Computed values

According to PBE0-D3(BJ)//ωB97X-D3(BJ), Ga(CH$_3$)$_2$F + HF → Ga(CH$_3$)F$_2$ + CH$_4$ (gas-phase protonolysis) has a heat of reaction ΔH at 298 K of -95.1 kJ mol⁻¹.
According to r2SCAN on r2SCAN+rVV10 geometries, the reaction B-C + CH3OH → B-OCH3 + H-C of one molecule with one B-C bond in amorphous SiBCN with 8 at.% H (Si$_{28}$B$_{24}$N$_{54}$C$_8$H$_{10}$ model) (single bond of length 1.53 Å chosen for a low saddle-point energy, nearest neighbours 2 N and 1 C for the attacked B, 2 B and 2 Si for the leaving C, angles to the bond at the latter 86°, 113° and 129°) (remark: barely checked against measurements; the glass is a bond-switching model; this glass's gap and easiest reactions may be those of defects; probably about 0.2 eV too low, to judge by coupled cluster on molecules) has an E$_{TS}$ (vs. free gas + empty glass) of 1.46 eV and an activation energy relative to the molecule's lowest-energy state next to the bond of 1.53 eV.
At the LAK ΔSCF on r2SCAN geometries level, an O atom (neighbours Ga at 1.90 Å (which has 4 O), Zn at 1.99 Å (4 O), Zn at 2.15 Å (5 O), Zn at 2.21 Å (4 O); 2.55 Å from the defect) at an O vacancy (charge 0; the missing O was bonded to 2 Ga and 1 Zn; nearest metals Zn at 1.5 Å, Ga at 1.6 Å, Ga at 2.5 Å, Zn at 3.0 Å and Ga at 3.3 Å) in amorphous Ga-Zn-O with Ga:Zn = 1:1 (remark: not checked against measurements; a learned potential made the glass) shows a XPS chemical shift ΔE$_b$ of the O 1s level relative to its mean in the defect-free film of 0.08 eV.
At the LAK with a full core hole on r2SCAN geometries level, an O atom (neighbours Zn at 1.87 Å (which has 3 O), Zn at 1.98 Å (4 O), Zn at 2.04 Å (4 O), Zn at 2.07 Å (5 O); 2.93 Å from the defect) at an O vacancy (charge +2; the missing O was bonded to 2 Ga and 1 Zn; nearest metals Ga at 1.4 Å, Zn at 2.2 Å, Ga at 2.5 Å, Zn at 2.7 Å and Zn at 2.8 Å) in amorphous phase of In-Ga-Zn-O with 2:1:3 cation stoichiometry (remark: such values missed their lab check; a learned potential made the glass; includes a lasting rearrangement of the glass) shows an O K-edge XANES onset shift (same atom, with defect minus without) of 0.25 eV and a change in oxygen K-edge X-ray absorption centroid energy from that of the same atom without the defect of -0.36 eV.
At the r2SCAN+rVV10//rev-vdW-DF2 level, bond scission in (CH₃)₂NNH₂* to give N(CH₃)₂* and NH₂* on Mo(110) with a pre-existing CH₂CHCH₂ adlayer of density 2.7 nm⁻² (simulation cell of 1.12 nm² in the surface plane) (remark: the same calculation in rev-vdW-DF2 missed its lab check on clean surfaces' barriers; the layer rearranges into a higher form than its reference, and a lower one may exist; any barrier to entering the layer is left out) shows an E$_a$,app (from the gas-phase reactant) of -0.64 eV.
According to r2SCAN with HSE06 band edges, the point defect $\mathrm{Pd_{i}}$ in CuAu-ordered Ga$_{0.5}$Al$_{0.5}$As (space group P$\bar{4}$m2, #115) (chemically ordered alloy, growth conditions giving the lowest formation energy, Δμ(Pd) = -0.75 eV with respect to elemental Pd) (remark: a lower state may be missing; the defect may not keep this charge in a larger cell; not checked against measurements) has an E$_{form}$ at the VBM (q = +2) of 2.06 eV.
At the HSE06 (partly with r2SCAN force constants) + T-matrix and Boltzmann transport level, the point defect $\mathrm{Pb_{Ga}}$ in alpha-gallium mononitride (q = -1, n$_{def}$ = 1 × 10²⁰ cm⁻³, no scattering by free carriers) (remark: the same calculation in r2SCAN missed its lab check on dopants that give free carriers; the defect's scattering is probably a little low) shows an average rate of phonon scattering by defects at 1 THz of 0.56 ns⁻¹, an average rate of phonon scattering by defects at 1.5 THz of 7.1 ns⁻¹, an average rate of phonon scattering by defects at 2 THz of 230 ns⁻¹, an average rate of phonon scattering by defects at 3 THz of 82 ns⁻¹, an average rate of phonon scattering by defects at 4 THz of 58 ns⁻¹ and an average rate of phonon scattering by defects at 6 THz of 75 ns⁻¹.
According to optB88-vdW//rev-vdW-DF2, Al(CH$_3$CH(CH$_2$)CH$_3$)2* → Al(CH$_3$CH(CH$_2$)CH$_3$)* + CH$_3$CH(CH$_2$)CH$_3$* on Al-terminated NiAl(100) (remark: the same calculation in rev-vdW-DF2 missed its lab check; the saddle has no imaginary mode on a rigid slab; the barrier may be too low, as DFT didn't follow the whole path) has a forward activation barrier from the adsorbed reactant of 0.14 eV.
According to rev-vdW-DF2, CH$_2$CCC on the Co/Si-terminated (110) surface of CoSi$_2$ has a shortest C-Co distance (adsorbate C, surface Co) of 1.94 angstrom, a shortest C-Si distance (adsorbate C, surface Si) of 1.93 angstrom, a max. C-C bond length (adsorbate) of 1.42 angstrom and an adsorbate C–H bond length of 1.09 angstrom.
According to HSE06, P on C's site next to Ti on Si's site in 4H-SiC (space group P63mc) (4H polytype, charge 0, spin 1/2, on the quasi-cubic site of C and the quasi-cubic site of Si, about Cs symmetry, nucleus: Si with 3 C at 1.86 to 1.87 Å and 1 P at 2.15 Å, 3.76 Å from the atom with the most spin, mean of 2 alike) (remark: not fully relaxed; the isotropic part lacks core polarization) has a ²⁹Si A-tensor principal component of least magnitude of -19.2 MHz, an intermediate-magnitude principal value of the ²⁹Si hyperfine tensor of -19.3 MHz and a ²⁹Si HF tensor principal value A$_{ii}$ (largest in magnitude) of -23.6 MHz.
According to HSE06 on r2SCAN geometries, an H atom (neighbours Zn at 1.74 Å (which has 4 O), Ga at 2.03 Å (3 O); nearest O at 2.48 and 2.61 Å; H at 1.82 Å) with the most spin in its sphere at an O vacancy holding two H (charge +1; as two H on metals; the missing O was bonded to 2 Ga and 1 Zn; nearest metals Ga at 1.8 Å, Ga at 2.2 Å, Zn at 2.3 Å, Ga at 2.9 Å and Ga at 3.2 Å) in amorphous Ga-Zn-O with Ga:Zn = 5:1 (remark: a learned potential made the glass; the structure isn't a minimum in HSE06; this form is never the stable one in HSE06) has an integrated s spin density within the atom's PAW sphere of 0.262 electrons.
At the HSE06 level, an In vacancy in the interface region of Al$_2$O$_3$ on In-terminated InP(001) (depth 6.5 Å into InP from interface 1 (top cation-terminated InP(001)/Al$_2$O$_3$ interface), bonded to 4 P) (remark: one site in one model; one charge is only metastable; the defect moves or rebonds away from this site; this method missed its lab check; includes rebonding) shows an E$_T$,vert(0→-1) − E$_V$(InP) of 1.75 eV, an energy gained by relaxing the defect in charge state -1 from the geometry of charge state 0 of 0.40 eV, an E$_T$,vert(-1→0) − E$_V$(InP) of 0.61 eV, an energy gained by relaxing the defect in charge state 0 from the geometry of charge state -1 of 0.74 eV and a mass-weighted displacement ΔQ between charge states 0 and -1 of 13.7 amu^½ Å.
According to RPBE, the Σ9 [1$\bar{1}$0] asymmetric tilt grain boundary in bcc Ta with (552)/($\bar{1}$$\bar{1}$2) boundary planes (remark: not checked against measurements; may depend on the cell's size) has a work of separation, W$_{sep}$ of 3.79 J m-2.
At the B3LYP-D4/C-PCM level, the third intermediate in the aqueous cleavage of the Si-Si bond of SiH(SiH3)2-SiH3 (a cluster model of silicon) by F⁻ (4 further explicit waters, etchant at 1 mol/L, associative path; at this point: with the bond broken and a new group on the center) shows an interatomic distance r(Si-Si) for the bond to the departing group of 4.440 angstrom.
According to PBEsol ΔSCF on HSE06 geometries, a Si atom (bonded to 4 Si at 2.36 to 2.39 Å; 2.7 Å from the defect's centre; 4.8 Å into the Si from the interface) at interstitial H (charge -1; 7.4 Å into the Si from the interface) in a stack of Si$_4$O$_5$N$_2$ film on the Si(001) substrate (remark: atoms' shifts narrowly missed their lab check; one small model of the interface; the frozen core made Si's shifts 12% too large in test molecules) has a Si 2p chemical shift relative to the same atom in the absence of the defect of -0.54 eV, an initial-state contribution to the Si 2p core-level shift relative to the same atom without the defect of -0.51 eV and a final-state contribution to the Si 2p core-level shift relative to the same atom without the defect of -0.03 eV.
According to RPBE//rev-vdW-DF2, the reaction Rh(C2H4)2(acac)* → Rh(C2H4)2* + acac* on Rh(111) precovered with 10.2 O per nm² (1.57 nm² cell, acac: acetylacetonate) has an E$_a$,app (from the gas-phase reactant) of 2.31 eV.
According to r²SCAN, Mg on Sc's site next to N on O's site in cubic Sc2O3 (space group Ia-3) (charge 0, C1 symmetry, local vibrational mode: the only one) has a kinetic energy distribution (KED) fraction for the N atom in the defect of 0.55, a normalized kinetic energy distribution (KED) weight in the mode for a neighboring O atom 1.56 Å away from the defect's N of 0.26, a kinetic energy fraction of the mode localized on a Sc neighbor at 2.04 Å from the defect N of 0.04 and an angle between ⟨111⟩ and the displacement of the defect N atom of 2 °.
According to HSE06 at r2SCAN's lattice, C on N's site next to S on N's site in wurtzite AlN (space group P63mc) (charge 0, Cs symmetry, atom: the defect's C, with 4 Al as neighbours) has an Einstein frequency along the stiffest axis (all other atoms fixed) of 782 cm-1.
At the r²SCAN level, an O atom (bonded to 2 In and 2 Ga; 3.66 Å from the defect) at an O vacancy (charge +2; the missing O was bonded to 1 In, 1 Ga and 1 Zn; nearest metals In at 2.1 Å, Ga at 2.4 Å, Zn at 2.7 Å, Ga at 3.6 Å and Ga at 3.7 Å) in InGaZnO$_4$ quenched into the amorphous state at 3 K ps⁻¹ (remark: such values missed their lab check; a learned potential made the glass; includes a lasting rearrangement of the glass) shows a ¹⁷O NMR quadrupolar coupling parameter C_Q of 3.95 MHz and an asymmetry parameter η of the electric field gradient tensor of 0.47.
At the LAK on r2SCAN geometries level, an O atom (bonded to 1 In, 1 Ga and 1 Zn at 1.83 to 2.16 Å) in amorphous phase of In-Ga-Zn-O with 3:1:1 cation stoichiometry (quenched structure 6, no defects) (remark: such values missed their lab check; a learned potential made the glass) shows a ¹⁷O NMR quadrupolar coupling parameter C_Q of 2.83 MHz.
According to PBE0-D3(BJ)/SMD//B3LYP-D4, solution-phase oxidation of the Si-Si linkage of Si(OH)$_3$-Si(GeH$_3$)$_3$ (a molecular cluster representing SiGe) by HO$_2$⁻ in water (stepwise oxidation mechanism, 3 additional explicit waters, etchant concentration 1 mol/L) (remark: this method missed its lab check) has a free energy of the pre-reaction complex with respect to the isolated reactants at 25 °C of -22.6 kJ mol⁻¹, a ΔG‡(TS1) vs. separated reactants (Si–O formation, 25 °C) of 25.2 kJ mol⁻¹, a Gibbs free energy change for forming the intermediate adduct from the separated reactants at 25 °C of 4.7 kJ mol⁻¹, a Gibbs free energy of TS2 (Si–O bond formation, Si–Si and O–O bond cleavage, 2 H transfers) relative to the separated reactants at 25 °C of 19.3 kJ mol⁻¹ and a ΔG(separated reactants → product complex) at 25 °C of -506.7 kJ mol⁻¹.
According to RPBE//rev-vdW-DF2, ZrBr* → Zr* + Br* on Al-terminated D0₂₃-ZrAl$_3$(110) (remark: this method puts whole depositions too far uphill) has a surface reaction energy ΔE, each adsorbate in its own cell of 0.80 eV.
According to ωB97X-D3(BJ), SiH(CH$_3$)$_3$ + CH$_3$CH$_2$OH → Si(CH$_3$)$_3$(OCH$_2$CH$_3$) + H$_2$ (gas-phase protonolysis) has a molar reaction entropy Δ$_r$S at T = 298 K and p = 1 bar of -40.1 J/(mol K) and a ΣZPE(products) − ΣZPE(reactants) of -19.0 kJ mol⁻¹.
According to HSE06, N_O defect near the interface between amorphous Al$_2$O$_3$ and the amorphous InGaZn$_4$O$_7$ beneath it (layer: amorphous Al$_2$O$_3$, distance from interface 1: 0.0 Å, bonded atoms: 2 Al + 2 Zn) (remark: one site in one model) has a net spin magnetic moment in charge state -1 of 0.00 μB, a N–Al bond length, the shortest bond of the N atom, in charge state -1 of 1.865 angstrom and an IAO-based partial atomic charge on N at total charge -1 of -1.48 e.
According to r2SCAN ΔSCF, $\mathrm{Lu_{Hf}}$–$\mathrm{V_{O}}$ in monoclinic hafnium(IV) oxide (space group P2$_1$/c, #14) (charge +1, on the O site with 3 Hf at 2.04 to 2.14 Å, atom: Hf with 6 O at 2.02 to 2.15 Å, 2.3 Å from the defect) (remark: such values missed their lab check, which had only other elements; the frozen core may make Hf's shifts 10 to 20% too large) has a Hf 4f binding energy shift with respect to the pristine bulk of 0.42 eV, an initial-state Hf 4f binding-energy shift with respect to the pristine crystal of 0.40 eV and a final-state term of the Hf 4f CLS (referenced to the defect-free bulk) of 0.02 eV.
According to r2SCAN ΔSCF on r2SCAN+rVV10 geometries, an N atom (in a molecule with no bond to the surface; bonded to 2 C and Ta; N-C 1.45 Å, N-Ta 1.98 Å) of intact adsorbed Ta(NMe2)5 on hydroxylated α-Al2O3(0001), with 15.3 bridging OH per nm² (coverage 0.73 per nm²) (remark: not checked against measurements) has a core-level N 1s binding-energy shift (relative to N bonded to 2 C and Ta in gaseous Ta(NMe2)5, 1.45, 1.45 and 1.98 Å from its heavy neighbours) of -0.58 eV, an initial-state part of the N 1s shift (relative to N bonded to 2 C and Ta in gaseous Ta(NMe2)5, 1.45, 1.45 and 1.98 Å from its heavy neighbours) of 0.00 eV and a final-state (screening) part of the N 1s shift (relative to N bonded to 2 C and Ta in gaseous Ta(NMe2)5, 1.45, 1.45 and 1.98 Å from its heavy neighbours) of -0.58 eV.
At the rev-vdW-DF2//r2SCAN+rVV10 level, a rearranged configuration of clean monoclinic ZrO$_2$(001) after F-for-O substitution (0.9 O nm⁻², 2 F per O) (A = 1.07 nm² per surface cell) (remark: a rebuilt layer, which a real surface needn't reach) shows a change in the vacuum level from the unmodified surface, with potentials aligned deep in the slab of -0.07 eV.
According to LC-ωPBE-D3(BJ)/SMD//B3LYP-D4, the aqueous cleavage of the Ti-N bond of Ti(OOH)(OH)2-NHTi(OH)3 (a cluster model of titanium nitride in peroxide) by HO2⁻ (keeping its O-O bond) (3 further explicit waters, etchant at 1 mol/L, a path on which the metal first binds the new group) (remark: this method missed its lab check; includes the metal's uptake of water; the metal may hold too few waters; forms with a further bridge, which can be much lower, were left out) has a free energy of the fourth intermediate referenced to the isolated reactants, bond still whole with a new group other than water on the metal, T = 25 °C of -103.6 kJ mol⁻¹, a ΔG(TS4) vs. separated reactants (Ti–N cleavage, 25 °C) of -56.3 kJ mol⁻¹ and a ΔG(separated reactants → product complex) at 25 °C of -147.5 kJ mol⁻¹.
At the HSE06 ΔSCF level, an O atom (bonded to 1 Ga at 1.95 Å, 1 W at 1.96 Å and 1 Zn at 2.00 Å; bonded to the added W; 1.6 Å into the amorphous InGa3Zn2O8 from the interface) at W on Ga's site with added H (charge +4; 2.5 Å into the amorphous InGa3Zn2O8 from the interface) in a stack of a-Al$_2$O$_3$/a-InGa$_3$Zn$_2$O$_8$ stack (remark: atoms' shifts narrowly missed their lab check; one small model of the interface; includes a wider rearrangement of the stack; an unsure alignment; a lower structure may be missing) shows an O 1s CLS vs. mean BE inside defect-free a-InGa$_3$Zn$_2$O$_8$ of 0.73 eV.
According to HSE06 (partly with r2SCAN force constants) + T-matrix and Boltzmann transport, interstitial Ni in zinc-blende InP (space group F-43m) (charge +1, 1 unpaired electron, no free-carrier scattering, 1e20 defects/cm³, 300 K, relaxation-time approximation) (remark: the same calculation in r2SCAN missed its lab check on dopants that give free carriers; the defect's scattering is probably a little low; leaves out scattering by the defect's spin or reorientation; from a small supercell, whose images affect the defect strongly) has a phonon frequency f_50 at 50% of the accumulated κ$_{ph}$ of 1.1 THz and a phonon mean free path (MFP) at which cumulative κ reaches 50% of the total of 460 nm.
At the r2SCAN with semicore states level, a Zn atom (bonded to 4 O at 1.93 to 2.10 Å) in amorphous In-Zn-O with In:Zn = 1:2 (quenched structure 6, no defects) (remark: such values missed their lab check; a learned potential made the glass; the sign means little, as η is near 1) shows a ⁶⁷Zn C_Q of 17.2 MHz.
At the PBEsol level, the band of the antisymmetric deformation of CH3 bonded to N (12 modes per cell) at the reacting site after the step Zn-O-H* + Hf(NMe2)4 → Zn-O-Hf(NMe2)3* + HNMe2 (earlier: ZnMe2 binds at O-H and loses Me as CH4, then H2O replaces the grafted group's Me with OH, releasing CH4) on hydroxylated α-cristobalite SiO$_2$(101) (single silanols, 4.9 OH/nm²) (A$_{cell}$ = 1.6 nm²) (remark: not checked against measurements; the product may have lower forms) shows an integrated IR absorption intensity per cell, polarised along the surface normal of 32 km/mol.